Calculated properties

crystal & symmetry & case & theory & atomic volume [Å³ per atom] \\
\hline
Sn$_{3}$Br$_{4}$I$_{2}$ & P$\bar{3}$m1 & - & r2SCAN+rVV10 & 36 \\
In3AlP3As & P3m1 & -0.75% biaxial strain in the (0001) plane & HSE06 & 25 \\